Calculated properties

- tetragonal Co<sub>6</sub>NbTa in P4/mmm: PW91 density of states within about 0.2 eV of the Fermi energy 0.910 states/eV per atom
- monoclinic Ge<sub>4</sub>As<sub>2</sub>BrI in Cm: RPBE (remark: doubtful) density of states within about 0.2 eV of the Fermi energy 0.044 states/eV per atom